HISS run on O3-NaTiS2 in #166, (11-20) facet, 10.4 Å thick layer finished: work function = 3.79 eV
HISS run on LaCu2F6 in C2/m, (110) surface, 11.1 Å film finished: calculated bandgap energy = 0.00 eV
PBEsol run on Ru2FeAl in #166 finished: density of electronic states g(E) within roughly 0.4 eV on either side of the Fermi level = 0.714 states/eV per atom, largest local spin magnetic moment μ_spin = 2.738 Bohr magnetons
r2SCAN+rVV10 run on In4GaAl3N8 in #6, neutral V(In) defect (site 3 of 4), periodic cell with 32 atoms finished: calculated occupied-unoccupied gap = 0.000 eV